DFT results

amorphous InGaZnO4 of low density (5.53 g/cm³), In atom (bonded to 5 O; 3.29 Å from the defect) at an O vacancy (charge +2; the missing O was bonded to 2 Ga and 3 Zn; nearest metals Zn at 2.1 Å, Ga at 2.2 Å, Zn at 2.4 Å, Zn at 2.4 Å and Ga at 2.8 Å) | r²SCAN (remark: such values missed their lab check, which had only other elements; a learned potential made the glass; includes a lasting rearrangement of the glass) | ¹¹⁵In NMR quadrupolar coupling parameter C_Q 185 MHz | η (EFG) 0.86